Calculated properties

Ga:ZrO₂ in the antipolar Pbca phase, 6.25 cation% Ga, with compensating V_O on 1.56% of O sites (coherent with the (111) plane of the polar phase at +3% biaxial strain, in its own most stable orientation, one SQS supercell (Zr₃₀Ga₂O₆₃)) was studied in HSE06 on r2SCAN+rVV10 geometries (remark: not checked against measurements), where its computed energy band gap (counting any defect levels) equals 5.21 eV. Within transition-state theory on RPBE with PBEsol's prefactor, a single Cu adatom at a close-packed step on Cu(100) with 50% Ru in the edge row, at every other site (remark: the same calculation in r2SCAN+rVV10 missed its lab check on barriers; the added element's arrangement is assumed) is found to have a single-path hop rate of a step-attached adatom along the step foot at 25 °C of 7.2e+07 s⁻¹, a single-path hop rate of a step-attached adatom along the step foot at 100 °C of 6.4e+08 s⁻¹, a single-path hop rate of a step-attached adatom along the step foot at 250 °C of 7.6e+09 s⁻¹ and a single-path hop rate of a step-attached adatom along the step foot at 400 °C of 3e+10 s⁻¹. The (Ta_Zr–Sc_Zr) defect complex in monoclinic ZrO₂ [P2₁/c, #14] (charge 0, atom: Sc with 7 O at 2.06 to 2.39 Å, part of the defect) was studied in r2SCAN ΔSCF (remark: such values missed their lab check, which had only other elements), where its ΔEB(Sc 2p) relative to Sc_Zr (q = -1) equals 0.25 eV, its initial-state term of ΔEB(Sc 2p) (reference: Sc on the Zr site, defect charge -1) equals 0.24 eV and its core-hole screening contribution to the Sc 2p binding-energy shift with respect to substitutional Sc_Zr with charge -1 equals 0.01 eV. Within r2SCAN with HSE06 band edges + a polaron self-interaction correction, the point defect Feᵢ in argutite (GeO₂) (optimal growth conditions for doping, Fe at -0.22 eV on a chemical-potential scale where the pure element is 0) (remark: a lower state may be missing; not checked against measurements) is found to have an E_form at the VBM (q = +1) of 1.91 eV. An unsupported Ø 0.61 nm nanowire with [0001] axial orientation, made of trigonal intermetallic Cu₂Al₃ [P3̄m1, #164] (wire stoichiometry Al₆Cu₄, 10 atoms in the 1D unit cell) was studied in RPBE on rescaled r2SCAN geometries (remark: partly reconstructed from the ideal cut), where its computed electronic band gap equals 0.21 eV. the reaction Hf(CH3)2Cp2* → Hf(CH3)2(Cp)* + (Cp)* on Hf/N-terminated HfN(100) was studied in rev-vdW-DF2 (remark: this method puts whole depositions too far uphill; an adsorbed state has a lower form, perhaps behind a barrier), where its reaction energy for separately adsorbed reactants and products equals -1.74 eV. Within RPBE//r2SCAN+rVV10, the etch step (*N)3SiF + HCl(g) → (*N)2SiClF + *NH (HCl breaking the Si-N back bond) on a-Si₃N₄ with 4.3 NH₂/nm² and 4.3 NH/nm² (central Si with r(Si–F) = 1.60 Å and r(Si–N) = 1.73, 1.76, 1.78 Å before reaction, scissile bond 1.73 Å, A_cell = 1.16 nm²) (remark: not checked against measurements; a proton is already shared or passed in the adsorbed state; one patch of a glass that a learned potential made; one site of one small amorphous model; the surface is metastable, as it has a lower form) is found to have a binding energy of the reactant to the surface (negative if bound) of -0.44 eV. the abstraction reaction SiH(CH₃)₃ + F → Si(CH₃)₃ + HF in the gas phase was studied in ωB97M-V on a saddle from the learned potential OrbMol-v2 (remark: not checked against measurements; DFT didn't confirm this saddle), where its E_elec(TS) − E_elec(separated reactants) on the doublet surface equals -5.7 kJ/mol. The (Zr_Hf–La_Hf) defect complex in monoclinic HfO₂ [P2₁/c, #14] (N↑ − N↓ equivalent to 1 μB at q = 0 and 0 μB at q = -1) was studied in HSE (remark: the host also self-traps holes; from an extrapolated curve; such barriers missed their lab check, and real ones can be far lower), where its classical barrier for hole capture at charge state -1 (configuration-coordinate diagram) equals 0.03 eV and its nonradiative hole capture barrier in the Marcus approximation, charge state -1 before capture equals 0.06 eV. Within DD-r2SCAN, the point defect Hg_Sn in rutile SnO₂ (most stable geometry for each charge state) (remark: not checked against measurements) is found to have a defect relaxation volume for q = 0 of 4.2 Å^3. A Ga atom (bonded to 4 O at 1.80 to 1.86 Å) in a-In-Ga-O (cation ratio In:Ga = 1:5) (defect-free, melt-quenched sample 5) was studied in LAK on r2SCAN geometries (remark: such values missed their lab check; a learned potential made the glass), where its C_Q (e²qQ/h) of ⁷¹Ga equals 10.7 MHz. An In atom (bonded to 6 O; 2.64 Å from the defect) at interstitial H (charge +1; as a hydroxyl; nearest metals Ga at 2.5 Å, In at 2.6 Å, In at 2.7 Å, In at 2.8 Å and In at 2.8 Å) in amorphous multicomponent oxide with In, Ga and Zn cations in a mole ratio of 3:2:1 was studied in HSE06 on r2SCAN geometries (remark: such values missed their lab check, which had only other elements; a learned potential made the glass), where its C_Q (e²qQ/h) of ¹¹⁵In equals 245 MHz. Within HSE, the (W_Hf–La_Hf) defect complex in ordered Hf₀.₅Zr₀.₅O₂ [Pc, #7] (polar orthorhombic phase, Hf and Zr in alternate (001) planes, charge -1, spin 1, about C1 symmetry, nucleus: Zr with 7 O at 2.03 to 2.26 Å, 3.45 Å from the atom with the most spin) (remark: not checked against measurements) is found to have an e²qQ/h (⁹¹Zr) of 20.9 MHz and an electric field gradient asymmetry parameter of 0.66. Within PBEsol ΔSCF on HSE06 geometries, an O atom (bonded to 1 Al at 1.78 Å, 1 Ga at 1.88 Å and 1 In at 2.23 Å; 2.0 Å from the defect's centre; 0.5 Å into the amorphous InGa3Zn2O8 from the interface) at an O vacancy (charge 0; 0.2 Å into the amorphous InGa3Zn2O8 from the interface) in a stack of Al₂O₃ on InGa₃Zn₂O₈ (both amorphous) (remark: atoms' shifts narrowly missed their lab check; one small model of the interface) is found to have a core-level shift (CLS) of O 1s from its mean binding energy inside the pristine (defect-free) amorphous InGa₃Zn₂O₈ of -0.16 eV, an initial-state term of the O 1s XPS chemical shift, measured from the mean peak position within the amorphous InGa₃Zn₂O₈ layer of the model without the defect of -0.31 eV and a final-state contribution to the O 1s core-level shift relative to the mean line inside defect-free amorphous InGa₃Zn₂O₈ of 0.15 eV. Within LAK on r2SCAN geometries, a Zn atom (bonded to 4 O; 3.99 Å from the defect) at an O vacancy holding one H (charge -1; as H on metal; the missing O was bonded to 4 In; nearest metals In at 2.0 Å, In at 2.2 Å, In at 2.3 Å, In at 2.6 Å and Zn at 3.5 Å) in a-In-Zn-O (cation ratio In:Zn = 2:1) (remark: such values missed their lab check; a learned potential made the glass; it may ionize in a larger cell; metals trap two of the electrons, and in HSE06 such forms are almost never as stable as charge +1) is found to have a ⁶⁷Zn quadrupolar coupling constant C_Q of 15.1 MHz. Within LAK on r2SCAN geometries, an O atom (bonded to 1 Ga and 2 Zn; 3.24 Å from the defect) at interstitial H (charge +1; as a hydroxyl; nearest metals Ga at 2.4 Å, Zn at 2.4 Å, Ga at 3.0 Å, Zn at 3.1 Å and Zn at 3.5 Å) in amorphous Ga-Zn oxide (Ga:Zn = 1:1) (remark: such values missed their lab check; a learned potential made the glass; the sign means little, as η is near 1) is found to have a ¹⁷O quadrupolar coupling constant C_Q of -3.79 MHz. Within PBEsol ΔSCF on r2SCAN+rVV10 geometries, a C atom (bonded to O and 3 C; one of 4 alike) of intact adsorbed Hf(OtBu)4 on clean Ru(0001) surface (adsorbate coverage of 0.63 per nm²) (remark: not checked against measurements) is found to have a core-level C 1s binding-energy shift (relative to C bonded to O and 3 C in gaseous Hf(OtBu)4, after adding the adsorbate-free surface's work function) of -0.17 eV. hexagonal tungsten selenide WSe₂ [P6₃/mmc, #194] (2H polytype, pure shear stress on the (0001) plane in the [11̄00] direction) was studied in r2SCAN+rVV10, where its lowest phonon frequency on a small supercell's q-grid at shear strain γ = 5.2% (zone-center acoustic modes omitted, negative for an unstable mode) equals 0.46 THz. The ligand transfer F* + Al(CH3)3 → CH3* + AlF(CH3)2, which hands CH3 to a top Al atom (originally bonded to 5 F) on amorphous AlF₃ (1.39 nm² slab cell) was studied in RPBE//r2SCAN+rVV10 (remark: not checked against measurements; one site of one small amorphous model), where its energy of the deepest minimum found relative to the separated reactants equals -1.38 eV and its reaction energy from the most strongly bound state found to the separated products equals 1.13 eV. The reaction GaCH3(g) + NH2* → NH(GaH(CH3))* (insertion in a surface bond) at a surface In atom on otherwise H-covered InN(0001) (H on three top atoms in four, a neighbouring In bears H, 1.30 nm² cell) was studied in transition-state theory on rev-vdW-DF2//r2SCAN+rVV10 (remark: not checked against measurements; its electronic state is in doubt; the path was followed in a higher electronic state; the surface has already gained unpaired spins; the surface rearranged as it relaxed), where its log10 of the rate constant in s⁻¹ from the adsorbed state at 400 °C equals 3.6, its log10 of the rate constant in s⁻¹ from the adsorbed state at 550 °C equals 5.5 and its log10 of the rate constant in s⁻¹ from the adsorbed state at 700 °C equals 6.8. Within optB88-vdW on rev-vdW-DF2 geometries, an ordered monolayer of the thiol C2H6S (R-SH → RS* + H*, R = ethyl, H* on a surface anion) on adsorbate-free GaN(101̄0) (molecules packed at 3.04 per nm², 1 to a cell) (remark: this kind of calculation missed its lab check; such changes were mostly too negative) is found to have a Φ_coated − Φ_uncoated (step in E_vac at zero band bending) of -0.32 eV. Within optB86b-vdW on r2SCAN geometries, vacancy-assisted Sb migration in cubic tantalum carbide TaC [Fm3̄m, #225] (on the Ta sublattice, in a pair with one Ta vacancy) (remark: not checked against measurements; activation energies built on it missed their lab check) is found to have an activation energy for migration in three dimensions of 5.21 eV and an energy of the highest solute–vacancy exchange transition state above the lowest-energy solute–vacancy pair of 2.66 eV. the elementary step SiCl₄(ads) → SiCl₃(ads) + Cl(ads) on CO-precovered (5.7 nm⁻²) δ-Ni₂Si(100) with Ni termination, indexed in the b < a < c setting (slab cell with a surface area of 1.05 nm²) was studied in r2SCAN+rVV10//rev-vdW-DF2 (remark: the same calculation in rev-vdW-DF2 missed its lab check on clean surfaces' barriers; the layer rearranges into a higher form than its reference, and a lower one may exist; any barrier to entering the layer is left out), where its apparent activation barrier, referenced to the gas-phase reactant equals 0.07 eV. Within RPBE//rev-vdW-DF2, adsorbed atomic Cl on Si-terminated CoSi₂(111) precovered with PF₃ at 1.8 × 10¹⁴ cm⁻² (slab cell with a surface area of 1.12 nm²) (remark: the same calculation in rev-vdW-DF2 missed its lab check on clean surfaces) is found to have an E_ads (negative if bound) of -2.74 eV and an adsorption energy relative to that on the clean surface (positive = destabilized) of 0.01 eV. Within HSE06+D3(BJ), an O vacancy with 2 N in place of 2 O beside it near the interface of amorphous HfO2 on monolayer WS2 (1.1 Å into the amorphous HfO2 from interface 1) (remark: one site in one model; this method missed its lab check) is found to have an A_iso(14N) of the atom with the highest spin population, q = +1 of 17.7 MHz. Within ωB97M-V/SMD//B3LYP-D4, the Si-N cleavage reaction in silicon nitride wet etching by aqueous HF₂⁻ (model cluster Si(NH₂)₂(OH)-NHSiH₃) (+1 explicit H2O, [etchant] = 1 M, associative route) (remark: this method missed its lab check; the change with temperature is unreliable; probably overstates the barrier, as another protonated group would leave first; with so few waters the barrier may be far off; ωB97M-V's Si-N barriers are far below those from measured etch rates) is found to have a ΔG‡ at 80 °C (maximum rise in G from the reactants or any prior minimum) of 68.9 kJ/mol and a log10(k_Eyring/s⁻¹) per bond at 80 °C with 1 mol/L etchant of 2.7. Within PBEsol on rescaled r2SCAN geometries, cubic intermetallic Nb₃Al [Pm3̄n, #223] (remark: not checked against measurements) is found to have a bulk Sharvin conductance per unit area in the [001] direction at room temperature of 0.967 ×10¹⁵ S/m². a w-AlN(0001) parallel-plate capacitor (RuAl(110) plates, shorted, V = 0) (8 cation planes thick, CsCl-type RuAl strained to fit the film, abrupt single-domain model, polarized from bottom to top, with one N vacancy in the outermost layer at the bottom interface, one per 83 Å², neutral cell) was studied in LDA on r2SCAN+rVV10 geometries (remark: not checked against measurements; the electrode is strained by up to 6.2%; an electrode reconstructed), where its E_f(vacancy) (vs. N₂ at 0 K, uncorrected) equals 2.53 eV. Ba,Mo co-doped antipolar orthorhombic Pbca HfO₂ with 3.12% Ba and 3.12% Mo on the cation sites (fully relaxed, single Hf₃₀BaMoO₆₄ SQS) was studied in r2SCAN+rVV10 (remark: not checked against measurements), where its shortest edge length of the pseudo-cubic unit cell equals 5.013 Å, its pseudocubic lattice parameter bpc, with apc ≤ bpc ≤ cpc equals 5.070 Å and its longest pseudocubic lattice parameter equals 5.235 Å. An ordered monolayer of the carboxylic acid C5H10O2 (R-COOH → RCOO* + ½ H2, R = butyl) on bare WC(0001), ending in W (molecules packed at 3.9 per nm², 2 to a cell) was studied in BEEF-vdW on rev-vdW-DF2 geometries (remark: this kind of calculation missed its lab check; such changes were mostly too negative; a carboxylate has bent over, and binds through its carbon too), where its WF shift vs. uncoated substrate equals -1.14 eV. An O atom (bonded to 1 In and 3 Zn; 3.74 Å from the defect) at an O vacancy (charge +2; the missing O was bonded to 1 In, 1 Ga and 1 Zn; nearest metals Ga at 1.9 Å, Zn at 2.0 Å, In at 2.6 Å, Ga at 3.3 Å and Ga at 3.3 Å) in amorphous multicomponent oxide with In, Ga and Zn cations in a mole ratio of 2:1:2 was studied in r²SCAN (remark: such values missed their lab check; a learned potential made the glass; includes a lasting rearrangement of the glass), where its ¹⁷O quadrupolar coupling constant C_Q equals 2.08 MHz and its quadrupolar asymmetry parameter ηQ equals 0.62. a cluster of 3 Ta atoms on a MoSe₂ monolayer (most stable structure that is 3D or stands on the surface) was studied in r2SCAN+rVV10, where its minimum Ta-Ta interatomic distance in the cluster equals 2.53 Å, its distance to the nearest surface Se atom equals 2.43 Å, its overall charge state of the cluster from Bader charge analysis equals 1.48 e, its cluster-projected net spin moment, Hirshfeld scheme equals 1.0 Bohr magnetons and its adhesion energy relative to the free cluster frozen in its supported geometry (positive = bound) equals 3.67 eV.